Crystal & Case & Functional & Remark & In 1s binding energy shift without final-state effects, relative to the In average in the defect-free film [eV] & In 1s binding energy shift without final-state effects, relative to the same atom in the absence of the defect [eV] \\
\hline
amorphous In-Ga oxide (In:Ga = 2:1) & In atom (neighbours O at 2.03, 2.12, 2.14, 2.14, 2.48 and 2.52 Å; nearest metal Ga at 3.16 Å; 2.4 Å from the defect) at interstitial H (charge +1; as a hydroxyl; nearest metals Ga at 2.4 Å, In at 2.4 Å, Ga at 2.6 Å, Ga at 2.6 Å and In at 2.8 Å) & r²SCAN & not checked against measurements; a learned potential made the glass; includes a lasting rearrangement of the glass; without the cell's charged background, about 0.2 eV higher per unit of positive charge; with the core hole its sign may differ & 0.27 & 0.53 \\
amorphous 2:2:1 indium-gallium-zinc oxide & In atom (bonded to 6 O; 2.95 Å from the defect) at interstitial H (charge -1; as a hydroxyl; nearest metals Zn at 2.5 Å, In at 2.7 Å, Zn at 2.7 Å, In at 3.0 Å and Ga at 3.1 Å) & r²SCAN & not checked against measurements; a learned potential made the glass; metals trap two of the electrons, and in HSE06 such forms are almost never as stable as charge +1; without the cell's charged background, about 0.2 eV higher per unit of positive charge; with the core hole its sign may differ & -0.20 & 0.28 \\
amorphous 10:1:1 indium-gallium-zinc oxide & In atom (bonded to 6 O; 3.39 Å from the defect) at interstitial H (charge +1; as a hydroxyl; nearest metals In at 2.5 Å, In at 2.6 Å, Zn at 2.8 Å, In at 3.1 Å and Ga at 3.3 Å) & r²SCAN & not checked against measurements; a learned potential made the glass; without the cell's charged background, about 0.2 eV higher per unit of positive charge; with the core hole its sign may differ & -0.26 & 0.01 \\
amorphous 4:1:1 indium-gallium-zinc oxide & In atom (bonded to 5 O; to 6 O without the defect; 2.45 Å from the defect) at an O vacancy (charge +2; the missing O was bonded to 2 In and 2 Ga; nearest metals Ga at 2.2 Å, In at 2.3 Å, In at 2.5 Å, Ga at 2.8 Å and Zn at 3.3 Å) & r²SCAN & not checked against measurements; a learned potential made the glass; includes a lasting rearrangement of the glass; without the cell's charged background, about 0.2 eV higher per unit of positive charge; with the core hole its sign may differ & 0.72 & 0.42 \\